Computed values

[Ce(C2H4NO2)(H2O)7]2+ in water, tricapped trigonal prismatic, doublet, ligand bound by 2 carboxyl O; ligand, in any protonation state: glycinate by B3LYP-D4/C-PCM with 12 explicit outer waters => average bond distance between Ce and the carboxyl O of the ligand 2.633 Å, Ce–water bond distance (avg.) 2.594 Å, number of hydrogen bonds accepted from the solute by outer-shell water molecules 13, number of hydrogen bonds accepted from outer-sphere water molecules 6